tetragonal Bi2 Br1 Li1 Sr1 (I4/mmm) by r²SCAN -> formation energy -1.08 eV/atom